Compound	Symmetry	Method	Remark	Result
film of PtSi on AlGaAs<sub>2</sub>(110)	-	r2SCAN with HSE06 band edges	this method failed a lab check: a barrier's change between two contacts on one III–V crystal; this method failed a lab check: a barrier's change between two nitrides or other such compounds on Si or Ge	φ<sub>Bn</sub> 0.981 eV; φ<sub>Bp</sub> 0.758 eV
Al(111) [Fm-3m]/Na<sub>2</sub>Te(111) [Fm-3m] interface	-	r2SCAN+rVV10 with HSE06 band edges	this method failed a lab check: a barrier's change between two metals on one substrate	φ<sub>Bn</sub> 1.28 eV; φ<sub>Bp</sub> 1.44 eV
K<sub>3</sub>AuO(110) [Pm-3m]/CuGaS<sub>2</sub>(110) [I-42d]	-	r2SCAN+rVV10	-	work of interfacial separation 0.952 J/m²; minimum interfacial distance 1.77 Å; interfacial dipole -2.80 eV
Nb(100) [Im-3m]/BiGaO<sub>3</sub>(001) [Pcca]	-	r2SCAN+rVV10	this method failed a lab check: work of separation	work of interfacial separation 2.20 J/m²
Ti6Ga2O	P-3m1	r2SCAN	-	theoretical density 5.57 g/cc; formation energy with respect to competing phases 9 meV per atom; cohesive energy (E<sub>coh</sub>) 5.04 eV per atom; N(E<sub>F</sub>) 0.70 per eV per atom
I41/a BaWO4(001) on Fm-3m LiF(100)	-	r2SCAN+rVV10	-	work of interfacial separation 0.467 J/m²; minimum interfacial distance 2.15 Å; interfacial dipole 0.128 eV
GdGaO<sub>3</sub>(100) [Pnma]/NdAlO<sub>3</sub>(10-14) [R-3c] interface	-	r2SCAN+rVV10 with HSE06 band edges	4f levels left out	E<sub>v</sub>(GdGaO<sub>3</sub>) - E<sub>v</sub>(NdAlO<sub>3</sub>) -0.290 eV; E<sub>c</sub>(GdGaO<sub>3</sub>) - E<sub>c</sub>(NdAlO<sub>3</sub>) -0.142 eV
Li(100) [Im-3m]/YbSi<sub>2</sub>(11-20) [P6/mmm], lattice match 3	-	r2SCAN+rVV10	-	work of interfacial separation 1.46 J/m²; minimum interfacial distance 2.48 Å
SrGa<sub>4</sub>(112) [I4/mmm]/CdZnTe<sub>2</sub>(001) [P-4m2] [zincblende (100)]	-	r2SCAN+rVV10	-	minimum interfacial distance 2.51 Å; interfacial dipole -0.362 eV
cubic Ni<sub>3</sub>FeSe<sub>4</sub>	P-43m	r2SCAN	-	theoretical density 5.86 g/cc; formation energy with respect to competing phases 37 meV per atom; cohesive energy (E<sub>coh</sub>) 3.92 eV per atom; N(E<sub>F</sub>) 0.53 per eV per atom
Pnma LaRhO3(110) on Pnnm RuP2(010)	-	r2SCAN+rVV10	-	work of interfacial separation 2.21 J/m²; minimum interfacial distance 1.54 Å; interfacial dipole -1.16 eV
Pd(110) [Fm-3m]/CrN(100) [Fm-3m]	-	r2SCAN+rVV10	this method failed a lab check: work of separation	work of interfacial separation 2.41 J/m²
carbon in nickel at 600 K	-	r2SCAN	-	grain boundary segregation free energy -0.692 eV; minimum segregation energy -0.882 eV; volume change per solute atom 7.17 Å3
Mo<sub>2</sub>C(010) [Pbcn]/CoSn<sub>2</sub>(110) [I4/mcm]	-	r2SCAN+rVV10	-	work of interfacial separation 2.95 J/m²; minimum interfacial distance 2.15 Å
P63/mmc C(0001) on Fdd2 Au2O3(110)	-	r2SCAN+rVV10 with HSE06 band edges	this method failed a lab check: a barrier's change between two metals on one substrate	φ<sub>Bn</sub> 1.28 eV; φ<sub>Bp</sub> 1.22 eV
Au(110) [Fm-3m]/AcOBr(001) [P4/nmm], lattice match 2	-	r2SCAN+rVV10	this method failed a lab check: work of separation	work of interfacial separation 0.483 J/m²
ZrRu(110) [Pm-3m]/Hf<sub>3</sub>AlN(010) [Cmcm]	-	r2SCAN+rVV10	-	work of interfacial separation 4.59 J/m²; minimum interfacial distance 2.85 Å; Φ(ZrRu) − Φ(Hf<sub>3</sub>AlN) 0.0521 eV
monoclinic Zn<sub>3</sub>Se<sub>2</sub>S	Cc	HSE06	-	minimum vertical separation between the two lowest conduction bands near the CBM (HSE06, up to 5 eV) 1.14 eV
monolayer PbI<sub>2</sub> in contact with TiSe<sub>2</sub>	-	r2SCAN+rVV10 with HSE06 band edges	this method failed a lab check: a barrier's change between two contacts, against spectra	φ<sub>Bp</sub> 1.36 eV
film of Al on AlGaSb<sub>2</sub>(110)	-	r2SCAN with HSE06 band edges	this method failed a lab check: a barrier's change between two contacts on one III–V crystal; this method failed a lab check: a barrier's change between two nitrides or other such compounds on Si or Ge	φ<sub>Bn</sub> 0.474 eV; φ<sub>Bp</sub> 0.374 eV
NiO(100) [Fm-3m]/ZrOS(100) [P2<sub>1</sub>3] interface	-	r2SCAN+rVV10 with HSE06 band edges	-	E<sub>v</sub>(NiO) - E<sub>v</sub>(ZrOS) -0.472 eV; E<sub>c</sub>(NiO) - E<sub>c</sub>(ZrOS) 0.674 eV
ZrNBr on In2Se3-oct	-	r2SCAN+rVV10 with HSE06 band edges	this method failed a lab check: barrier for holes	E<sub>v</sub>(In<sub>2</sub>Se<sub>3</sub>-oct) - E<sub>v</sub>(ZrNBr) 0.115 eV
monoclinic Mg<sub>2</sub>CdSe<sub>3</sub>	Cc	HSE06	-	minimum vertical separation between the two lowest conduction bands near the CBM (HSE06, up to 5 eV) 1.47 eV
CuAlSe<sub>2</sub>(103) [I-42d]/ScAl<sub>3</sub>N<sub>4</sub>(010) [Cm] [wurtzite (11-20)]	-	r2SCAN+rVV10	-	work of interfacial separation 1.16 J/m²; minimum interfacial distance 1.80 Å; interfacial dipole 1.17 eV